When NaSr2LaSe4 (space group Cmmm) is calculated with DFT (r2SCAN), the formation energy is -2.2 eV/atom.